formula & space group & functional & remark & result \\
\hline
BiAuOS & P2_1, no. 4 & DFT-r2SCAN & - & computed Eg^dir (with SOC) 1.16 eV \\
LaRhPdIn & P-6m2, no. 187 & DFT-r2SCAN & - & density of states at the Fermi level 0.54 per eV per atom \\
CsInSnI4 & I4mm, no. 107 & r²SCAN+rVV10 shifted to the HSE06 gap & - & RI (long-wavelength limit) 2.53; electronic part of the relative permittivity (εel) 6.40; index of refraction at 589 nm 2.64; long-wavelength birefringence 0.295; double refraction for 589 nm light 0.099; direct absorption edge (α = 1 μm⁻¹) 1.23 eV \\
Mg3Ga8 & C2/m, no. 12 & DFT-r2SCAN & metallic, and in good metals electrons carry most of the heat & B/G 3.76; longitudinal acoustic velocity 3.87 km s⁻¹; transverse sound velocity 1.72 km s⁻¹; average speed of sound 1.94 km s⁻¹; Debye temperature TD 219 K; minimum lattice thermal conductivity κ_min 0.58 W/mK \\
MgV2Br6 & C2/m, no. 12 & r²SCAN+U+rVV10 & - & conduction-band effective mass along b 1.5 m_0; electron effective mass along a direction 2° from [100] 2.9 m_0; effective electron mass at 2° to the ab-plane normal 39 m_0 \\
CaMoF5 & P2_1/c, no. 14 & r²SCAN+U & - & mh* (∥ b) 31 m_0 \\
Zr8Co2Pd & C2/m, no. 12 & DFT-r2SCAN & - & bare conduction-electron plasma energy Ep 2.30 eV; minimum principal-axis bare plasma energy ħω_p,min 2.11 eV; first (lowest) plasmon energy 15.32 eV; −ε1/ε2 at 633 nm 0.00; total solar absorptance of an opaque surface 41 %; fraction of daylight transmitted by a 10-nm-thick film 21 % \\
La3IrSb & Pnma & r²SCAN+rVV10 & - & density of states at the Fermi energy including spin-orbit interaction 0.76 per eV per atom \\
Sc3Ni8Au & R3m, no. 160 & DFT-r2SCAN & - & magnetic polarization J 0.054 T; spin polarization P at the Fermi energy -15 % \\
KN2SO2F5 & P21/m & r²SCAN+rVV10 shifted to the HSE06 gap & - & refractive index nb at 589 nm 1.45; index of refraction at 589 nm along a principal axis tilted 11° from a 1.62; n at 589 nm along the indicatrix axis 22° from the crystallographic c axis 1.69 \\
BaYNiS3 & Cmcm, no. 63 & DFT-r2SCAN & - & plasma energy 1.12 eV; rms electron group velocity at EF 2.22 ×10⁵ m/s; ρ0λ product 92.9 ×10⁻¹⁶ Ω m²; minimum plasma frequency 0.03 eV; maximum plasma energy ħω_p 1.93 eV; electrical resistivity times electron mean free path (ρ·λ) for transport along the best axis 31.2 ×10⁻¹⁶ Ω m² \\
Rb3TlPu2Te6 & C2/m & r²SCAN+rVV10 & - & abs(m_spin) on Pu (SOC) 4.39 μB \\
Sn3Te4 & C2/m, no. 12 & r²SCAN+rVV10 & - & elastic stiffness C46 4.1 GPa \\
SrY5Se6 & C2/m & r²SCAN+rVV10 & - & spectral reflectance R(λ) at 450 nm 7 %; spectral reflectance R(λ) at 550 nm 44 %; spectral reflectance R(λ) at 633 nm 72 %; spectral reflectance R(λ) at 650 nm 75 % \\
Ta5Ir4Pd & P4/mmm & DFT-r2SCAN & - & Vzz at the Pd nucleus -4.37 ×10²¹ V/m²; asymmetry parameter of the electric field gradient at Pd 0.00; magnitude of the Pd quadrupole coupling constant 69.8 MHz; highest pure quadrupole resonance frequency of palladium 20.9 MHz \\
Fr2Cu3CoF12 & C2/m, no. 12 & r²SCAN+U & - & Co local moment 3.01 μB \\
BaLa2O4 & Pnma, no. 62 & r²SCAN shifted to the HSE06 gap & - & RI (long-wavelength limit) 2.00; electronic part of the relative permittivity (εel) 3.99; index of refraction at 589 nm 2.04; long-wavelength birefringence 0.028; double refraction for 589 nm light 0.031; νd 35 \\
CdTiGeO5 & C2/c, no. 15 & DFT-r2SCAN & - & E above hull 16 meV atom⁻¹; cohesion energy 5.24 eV atom⁻¹; ρ_calc 5.44 g/cc \\
Hf2TiRh3 & Immm, no. 71 & DFT-r2SCAN & - & Vzz at the Hf nucleus 7.79 ×10²¹ V/m²; asymmetry parameter of the electric field gradient at Hf 0.64; magnitude of the Hf quadrupole coupling constant 635 MHz; highest pure quadrupole resonance frequency of hafnium 130 MHz; Vzz at the Ti nucleus -1.84 ×10²¹ V/m²; asymmetry parameter of the electric field gradient at Ti 0.87 \\
Cu2TiGa & F-43m, no. 216 & DFT-r2SCAN & - & real part ε1 of the complex permittivity for 633 nm light 3.4; ε2 at 633 nm 12 \\
TaNiP2 & Pnma, no. 62 & DFT-r2SCAN & - & formation enthalpy -0.75 eV atom⁻¹ \\
HfTi4N4 & I4/m, no. 87 & DFT-r2SCAN & - & real part ε1 of the complex permittivity for 633 nm light -8.3; ε2 at 633 nm 25 \\
AcWO4Br & C2/m, no. 12 & DFT-r2SCAN & - & average electron effective mass 1.90 m_0 \\
Ca4BiPO & I4mm & DFT-r2SCAN & - & Vzz at the O nucleus 1.53 ×10²¹ V/m²; asymmetry parameter of the electric field gradient at O 0.00; magnitude of the O quadrupole coupling constant 0.949 MHz; highest pure quadrupole resonance frequency of oxygen 0.285 MHz \\
Y4BiSe3 & Cmmm, no. 65 & r²SCAN+rVV10 & - & volume-normalised absorption cross-section of a small spherical particle in water over 400–700 nm 20 μm²/μm³; volume-normalised absorption cross-section of a small spherical particle in water over 700–1350 nm 15 μm²/μm³ \\
Ba2SbAs2 & P4/mbm & r²SCAN+rVV10 & - & L* (CIELAB colour) 72; color coordinate a* -5; CIELAB b* 1; chroma C* 5 \\
Y2PtGa2 & C2/m & DFT-r2SCAN & - & Y 4d partial density of states at the Fermi level per eV per Y atom 0.52; Pt 5d partial density of states at the Fermi level per eV per Pt atom 0.19; Ga 4s partial density of states at the Fermi level per eV per Ga atom 0.021; Ga 4p partial density of states at the Fermi level per eV per Ga atom 0.38 \\
Ba5Al2Ge7 & C2/m, no. 12 & DFT-r2SCAN & - & average volume of barium atoms by Bader partitioning 29.4 Å^3; average volume of aluminum atoms by Bader partitioning 14.9 Å^3; average volume of germanium atoms by Bader partitioning 33.1 Å^3 \\
NaPr3Ge4O13 & P-1, no. 2 & DFT-r2SCAN & - & mh* at 16° from [110] 13 m_0; mh* at 22° from [1−1−1] 40 m_0; mh* at 6° from [101] 49 m_0 \\
Ba3Zn3Ga2 & Cmcm, no. 63 & DFT-r2SCAN & - & plasma energy 2.71 eV; rms electron group velocity at EF 3.61 ×10⁵ m/s; ρ0λ product 27.1 ×10⁻¹⁶ Ω m²; minimum plasma frequency 1.70 eV; maximum plasma energy ħω_p 3.45 eV; electrical resistivity times electron mean free path (ρ·λ) for transport along the best axis 15.3 ×10⁻¹⁶ Ω m² \\
Nb6FePd & I4/mmm, no. 139 & DFT-r2SCAN & - & ρλ along the worst axis 16.0 ×10⁻¹⁶ Ω m² \\
Ca2FeN2 & C2/m, no. 12 & GW (G0W0 from r²SCAN) & - & computed direct band gap 1.54 eV; computed Eg (with SOC) 1.28 eV; QP renormalization factor Z_VBM 0.70; QP weight at the CBM 0.74 \\